First-principles data

Formula & System & Method & Remark & Change in the ferromagnetic slab's spin moment on coating [μB per molecule] \\
\hline
bare (0001)-oriented cobalt surface & ordered monolayer of the thiol C11H24OS (R-SH → RS* + ½ H2, R = 11-hydroxyundecyl), 5.44 molecules per nm², 2 per cell & rev-vdW-DF2 & not checked against measurements; uncertain by about 0.2 μB & -0.5 \\